Calculated properties

triclinic lutetium yttrium aluminum oxide (Lu8YAl7O24) (space group P-1); PBE0; total magnetic moment per atom 0.00 μB per atom
hexagonal KMo3Si6N12 (space group P-62m); r²SCAN+rVV10; total magnetic moment per atom 0.00 μB per atom
Ca5Cd4O8(OH)F (space group P-3m1); HSE06+D3; total magnetic moment per atom 0.00 μB per atom
orthorhombic ZnAl2SiN4 (space group Pmn21); r²SCAN; total magnetic moment per atom 0.00 μB per atom
Lu4Te5 (space group I4/m); r²SCAN; total magnetic moment per atom 0.00 μB per atom
MgCdSi2As4 (space group I-4); r²SCAN+rVV10; total magnetic moment per atom 0.00 μB per atom
monoclinic LiAgMgGaAlS5 (space group P21); HSE; total magnetic moment per atom 0.00 μB per atom
rhombohedral LaAc3Fe2Ga2O12 (space group R32); r²SCAN; total magnetic moment per atom 0.00 μB per atom
tetragonal Ti5TaBi2 intermetallic (space group P4/mmm); r²SCAN; total magnetic moment per atom 0.00 μB per atom
GeAs2O7 (space group Pnn2); r²SCAN+rVV10; total magnetic moment per atom 0.00 μB per atom
Bi4Ti9O18 (space group Pmmm); r²SCAN; total magnetic moment per atom 0.00 μB per atom
rhombohedral Ce2TeI2 (space group R-3m); r²SCAN+rVV10 (remark: the magnetic order is undecided); total magnetic moment per atom 0.50 μB per atom